Compound & Symmetry & Case & Theory & Remark & Result \\
\hline
CsCl-type AlRh & - & Pt atom occupying a Rh lattice site, Pt doping level: 6.25% & GGA-PBE & doubtful & density of states within about 0.4 eV of the Fermi energy 0.342 states/eV per atom \\
Ta$_{3}$Mo$_{2}$ (010) & Fmmm & 6.9 Å thick & GGA-PBEsol & - & theoretical bandgap energy 0.00 eV \\
PtS$_{2}$ & P-3m1 & neutral antisite S on the Pt sublattice, 27 atoms/cell & PBE+D3(BJ) & doubtful & theoretical energy gap between occupied and unoccupied states 0.000 eV \\
PdPt (100) & P4/nmm & 4.1 Å thick & LDA & - & average nearest-neighbour interatomic distance 2.619 Å; film thickness t from the outermost nuclear positions 2.646 Å; shortest interatomic distance 2.528 Å \\
antifluorite Na2Se & Fm-3m & (110) surface, 4.8 Å film & HSE06@PBE & - & theoretical bandgap energy 2.95 eV \\
Ir$_{2}$P & Fm-3m & C atom occupying a P lattice site, 1 in every 8 substituted & PET-MAD-S 1.6 (machine-learned potential) & - & substitution energy 4.74 eV \\
Ga$_{2}$Al$_{5}$ & R-3m & - & GGA-PBEsol & - & density of states within about 0.4 eV of the Fermi energy 0.407 states/eV per atom \\
HfZrN2 & P4/mmm & B substituting for N (next to 2 Hf and 4 Zr), 1 in 16 & r²SCAN & - & density of states within about 0.4 eV of the Fermi energy 0.296 states/eV per atom \\
InAlSb2 & P3m1 & (11-20) surface, 4.5 Å film & GGA-PBEsol & - & theoretical bandgap energy 1.42 eV \\
ZrCu5 & F-43m & Hf substituting for Zr, 1 in 4 & GGA-PBEsol & - & a-axis lattice constant 6.789 Å; average of the 16 shortest interatomic distances from the doping site 2.836 Å; atomic volume change ΔΩ/Ω$_{0}$ -0.290 % \\
orthorhombic MgSiN$_{2}$ (010) & - & 16.2 Å thick & vdW-DF2 & doubtful: it includes the strain energy of another functional's geometry & γ$_{surf}$ 2.00 J/m2 \\
2H-WSSe & - & 2D sheet, 3L & HSE & doubtful & conduction band minimum below the vacuum level 3.13 eV \\